Computed values

## excess In atom dissolved in OSG (SiCOH) with 1 methyl : 3 Si, net charge 0, mean of per-cell minimum-energy sites
r2SCAN+rVV10 on r2SCAN geometries results
remark: not checked against measurements; the glass is a bond-switching model
incorporation energy with respect to bulk In: 2.05 eV
dissolution energy with respect to a free In atom: -0.59 eV

## third transition state in the aqueous cleavage of the Ge-H bond of Ge(SiH3)F2-H (a cluster model of SiGe) by HF2⁻, 3 further explicit waters, etchant at 1 mol/L, associative path; at this point: Ge-H breaks and H transfer
ωB97M-V/SMD//B3LYP-D4 results
Ge-H WBO (bond to leaving group): 0.36
charge of the central Ge in Knizia's intrinsic atomic orbital scheme: 1.36 e
intrinsic atomic orbital (IAO) charge of the departing hydrogen: -0.23 e